Calculated properties

When beryllium at the boron position (site 3 of 5) in Ga3B5N7As (#160) (doped with 20% beryllium) is calculated with DFT-r2SCAN, the electronic density of states near the Fermi level (within about 0.4 eV) is 0.144 states/eV per atom.

When tantalum at the hafnium position (next to 3 Se and 3 Te) in Hf3TiSe4Te4 (#156) (on 1 of 9 sublattice sites) is calculated with HSE06+D3(BJ), the electronic density of states near the Fermi level (within about 0.4 eV) is 0.268 states/eV per atom.

We ran DFT (LDA) on the (110) Ti3Ir2Pd surface (#123) (film thickness 8.1 Å) (remark: doubtful: it includes the strain energy of another functional's geometry) and found that its surface energy per unit area is 2.62 J m⁻².

When silicon at the palladium position in A15 V3Pd (#223) (doped with 12.5% silicon) is calculated with DFT (LDA), the electronic density of states near the Fermi level (within about 0.4 eV) is 1.200 states/eV per atom.